Task: estimate the ωB97M-V//PBE0-D3(BJ) result for the gas-phase reaction Si3H8 → SiH3SiSiH3 + H2 (remark: this method missed its lab check on main-group barriers; the saddle lies below the separated products).
Answer: ΔH‡(298 K), single step 195.1 kJ/mol

Task: estimate the PBEsol result for the L12 Al3Sc(111) / CsCl-type IrAl(110) junction (sequence from the lowest layer up, 5:12 near-coincidence of surface cells, strains within 1.8%, 19° rotation between one crystal's close-packed rows and the next's) (remark: the same calculation in r2SCAN missed its lab check; an idealized interface; a layer is distorted or partly rebuilt).
Answer: work of adhesion (WoA) at the bottom Al3Sc/top IrAl interface 2.78 J/m2

Task: estimate the rev-vdW-DF2 result for an ordered monolayer of the phosphonic acid C2H7O3P (R-PO(OH)2 → RPO3H* + ½ H2, R = ethyl) on bare Ru(0001) (remark: not checked against measurements; a small difference, which magnifies errors).
Answer: grafting energy per additional molecule between grafting densities of 3.17 and 3.97 nm⁻² (negative = favourable) -2.2 eV and grafting energy per additional molecule between grafting densities of 3.97 and 4.54 nm⁻² (negative = favourable) -2.6 eV

Task: estimate the ωB97X-D3(BJ) result for gaseous InF2Cl⁺ (doublet, cation of: chlorodifluoroindium).
Answer: ZPVE 0.120 eV

Task: estimate the PBEsol result for antipolar orthorhombic Pbca Hf0.25Zr0.75O2 with 3.12% uncompensated O vacancies on the O sites (zero stress, one Zr24Hf8O62 special quasirandom structure (SQS)) (remark: not checked against measurements).
Answer: shortest lattice parameter of the pseudocubic cell 5.015 angstrom, bpc (apc ≤ bpc ≤ cpc) 5.045 angstrom and largest of the three pseudocubic cell lengths 5.241 angstrom

Q: What does r²SCAN+rVV10 give for the reaction Ru(EtCp)* + H2 → RuH(EtCp)* + H* (with that H on an atom that held the fragment) on O-bound (ethylcyclopentadienyl)ruthenium fragment from the reaction of (EtCp)2Ru with surface O-H (byproduct EtCpH) on amorphous Ta2O5 having 4.7 OH per nm² (slab cell with a surface area of 1.27 nm²) (remark: not checked against measurements; one patch of a glass that a learned potential made; the slab has a lower form)?
A: The TS energy relative to separated reactants is 0.75 eV and the ΔE, separated reactants → adsorbed products is 0.16 eV.

Task: estimate the dielectric-dependent range-separated hybrid r²SCAN result for Cr_W + H adatom pair in a suspended 2H-WS2 monolayer (remark: such values missed their lab check).
Answer: E(0/+1) - E_VBM 0.54 eV, E_CBM - E(0/+1) 2.39 eV, ε(+1/0) vs. vacuum -5.89 eV, E(-1/0) - E_VBM 2.12 eV, E_CBM - E(-1/0) 0.80 eV and ε(0/-1) vs. vacuum -4.31 eV

Q: What does r2SCAN give for an O atom (bonded to 3 Ga; 3.89 Å from the defect) at interstitial H (charge -1; as H on metal; nearest metals Zn at 1.7 Å, Zn at 1.7 Å, Ga at 2.8 Å, Ga at 3.0 Å and Ga at 3.4 Å) in amorphous In-Ga-Zn oxide (In:Ga:Zn = 1:3:2) (remark: not checked against measurements; a learned potential made the glass; usually not the lowest form at this charge; without the cell's charged background, about 0.2 eV higher per unit of positive charge; with the core hole its sign may differ)?
A: The O 1s binding energy shift in the initial-state approximation, relative to the O mean in the pristine film is 0.58 eV and the change in the atom's initial-state O 1s binding energy on introducing the defect is 0.03 eV.

Q: What does HSE06 give for nitrogen incorporated in place of oxygen in an amorphous oxide of In, Ga and Zn in the atomic ratio 1:1:2 (in place of an O atom that had two Ga neighbors at 1.86 and 1.88 Å and one Zn neighbor at 1.99 Å) (remark: a learned potential made the glass; not checked against measurements, and a related check on crystals missed; one site in one model; includes a lasting rearrangement of the glass)?
A: The E(-1/+1) - E_VBM is 1.24 eV.

Q: What does r²SCAN+rVV10 give for a single Cu adatom on W(110) under 3% of biaxial compression (remark: not checked against measurements)?
A: The surface migration energy by the hopping mechanism, easiest direction is 0.306 eV.

Q: What does HSE06 (partly with r²SCAN force constants) + T-matrix and Boltzmann transport give for Si on In's site in ZnInGaO4 (R3m) (ordered model, charge +1, no free-carrier scattering, 1e20 defects/cm³) (remark: the same calculation in r2SCAN missed its lab check on dopants that give free carriers; the defect's scattering is probably a little low; the real, disordered material conducts heat much less well)?
A: The 300 K lattice thermal conductivity k⊥c is 24.6 W/m·K and the lattice thermal conductivity along the c axis at 300 K is 18.1 W/m·K.

Q: What does LC-ωPBE-D3(BJ)/SMD//B3LYP-D4 with no outer waters give for [Ni(H2O)6]²⁺(aq) + C3H4N2(aq) ⇌ [Ni(C3H4N2)(H2O)5]²⁺(aq) + H2O (ligand, in any protonation state: pyrazole) (remark: the same calculation in ωB97M-V/SMD missed its lab check; the method's mean absolute error on like measurements is 8.8 log units)?
A: The common logarithm of the equilibrium binding constant at 25 °C is 4.7.

Task: estimate the r²SCAN+rVV10 result for wurtzite GaN with Sc on 41.7% of the cation sites ((0001) film at -1% biaxial strain, one quasi-random Ga28Sc20N48 cell).
Answer: effective coordination of Ga atoms 4.0, mean bond length around Ga 1.958 angstrom, effective coordination of Sc atoms 4.0, mean bond length around Sc 2.071 angstrom, effective coordination of N atoms 3.9 and mean bond length around N 1.997 angstrom

Q: What does transition-state theory on HSE06-D3(BJ)//r²SCAN+rVV10 give for the reaction [C4H9O3P]H* + Mo(NtBu)2(NMe2)2 → [C4H9O3P]Mo(NtBu)2(NMe2)* + HNMe2 (Mo(NtBu)2(NMe2)2 = bis(tert-butylimido)bis(dimethylamido)molybdenum) at a full inhibitor layer of butylphosphonic acid (bound by BuPO3H2 + OH* → PC4H10O3* + H2O; 5.4 per nm²) on amorphous Al2O3 surface bearing 7.2 OH groups per nm² (1.11 nm² surface unit cell, gas-phase pressure of 10 Pa) (remark: not checked against measurements; a chelated product may be lower; one patch of a glass that a learned potential made; the reference layer relaxed to a lower form; the slab has a lower form; with estimated vibrations)?
A: The log10 of the backward rate constant (s⁻¹) at 250 °C is 10.9.

Task: estimate the r2SCAN result for wurtzite AlN with Mg on 25% of the cation sites and Hf on 25% of the cation sites (stress-free, one quasi-random Al24Mg12Hf12N48 cell, uniform polarization reversal through the layered hexagonal structure) (remark: the same calculation in r2SCAN+rVV10 missed its lab check; real films switch at far lower fields).
Answer: ideal coercive field from the steepest point of the switching energy profile, forward 7.6 MV/cm and intrinsic coercive field from the maximum slope of the switching path, backward 8.4 MV/cm

Task: estimate the r²SCAN+rVV10//rev-vdW-DF2 result for CH3CCHCCH2 adsorbed on Si-terminated PtSi(011) (axes b < a < c) (remark: the same calculation in rev-vdW-DF2 missed its lab check).
Answer: formation energy referenced to gas-phase CH4 and H2 4.66 eV

Q: What does rev-vdW-DF2//r²SCAN+rVV10 give for the reaction O-H* + Ru(PhEt)(Et-chd) → O-Ru(PhEt)(Et-chd·H)* (Ru(PhEt)(Et-chd) = (1-ethyl-1,4-cyclohexadiene)(ethylbenzene)ruthenium) at a full inhibitor layer of acetic acid (bound by AcOH + OH* → C2H3O2* + H2O; 0.7 per nm²) on model SiOCH: methylated a-SiO2, 2.8 Si-CH3 nm⁻², 1.4 OH nm⁻² (slab cell with a surface area of 1.45 nm²) (remark: not checked against measurements; one patch of a glass that a learned potential made; the slab may have a lower form)?
A: The TS energy relative to separated reactants is 1.16 eV, the change in transition-state energy due to the inhibitor (inhibited − uninhibited, most favorable site on each) is 0.62 eV and the ΔE, separated reactants → adsorbed products is 0.28 eV.

Q: What does r²SCAN-D4//ωB97X-D3(BJ) give for the gas-phase DEA channel ZnCl(OAc) + e⁻ → ZnCl + OAc⁻ (remark: not checked against measurements)?
A: The 0 K thermochemical limit for the reaction is 1.15 eV.

Q: What does RPBE give for B2H6 on clean RuAl(110) (molecularly adsorbed at 1.00 per nm²) (remark: the same calculation in r2SCAN+rVV10 missed its lab check; at best metastable, as a reacted form is lower in r2SCAN+rVV10)?
A: The energy of adsorption, negative when adsorption is favorable is -0.10 eV.

Q: What does PBE0-D3(BJ)/SMD//B3LYP-D4 with 12 explicit outer waters give for the reaction [GeF(OH)3(H2O)](aq) ⇌ [GeF(OH)4]⁻(aq) + H⁺(aq) (remark: the same calculation in ωB97M-V/SMD missed its lab check; the method's mean absolute error on like measurements is 2.2 log units)?
A: The pKa value at 25 °C is 4.9.

Q: What does HSE06 ΔSCF give for a Si atom (bonded to 1 O at 1.66 Å and 3 Si at 2.36 to 2.42 Å; 0.8 Å into the Si0.75Ge0.25 from the interface) in a stack of SiO2/Si0.75Ge0.25(001) strained to Si (remark: atoms' shifts narrowly missed their lab check; one small model of the interface; the alloy is an ordered stand-in; the frozen core made Si's shifts 12% too large in test molecules)?
A: The Si 2p BE shift (reference: mean peak position inside the Si0.75Ge0.25) is 0.99 eV.

Q: What does scalar-relativistic r²SCAN give for the Ni–Bi pair (neutral atoms, isolated) (lowest-energy spin-unrestricted solution found)?
A: The expectation value of the total spin-squared operator S² at r = 0.35 Å is 4.76, the expectation value of the total spin-squared operator S² at r = 0.4 Å is 3.77, the expectation value of the total spin-squared operator S² at r = 0.45 Å is 0.78, the expectation value of the total spin-squared operator S² at r = 0.5 Å is 0.76, the expectation value of the total spin-squared operator S² at r = 0.6 Å is 0.76 and the expectation value of the total spin-squared operator S² at r = 0.7 Å is 0.76.

Q: What does RPBE//r²SCAN+rVV10 give for the reaction GaCl(g) → GaCl* (adsorption of a growth species) on adsorbate-free GaAs(001)-β2(2×4) (lateral cell area of 2.55 nm²) (remark: not checked against measurements)?
A: The E_ads (negative for exothermic adsorption) is -0.48 eV.

Task: estimate the r2SCAN result for an O atom (bonded to 1 In, 1 Ga and 2 Zn; 2.82 Å from the defect) at an O vacancy holding two H (charge 0; as two H on metals; the missing O was bonded to 1 In, 1 Ga and 2 Zn; nearest metals Ga at 1.8 Å, Zn at 1.8 Å, Zn at 2.5 Å, In at 2.9 Å and Zn at 3.5 Å) in amorphous oxide with a metal composition of In:Ga:Zn = 1:3:6 (remark: not checked against measurements; a learned potential made the glass; includes a lasting rearrangement of the glass; with the core hole its sign may differ).
Answer: O 1s binding energy shift in the initial-state approximation, relative to the O mean in the pristine film -0.20 eV and change in the atom's initial-state O 1s binding energy on introducing the defect -0.20 eV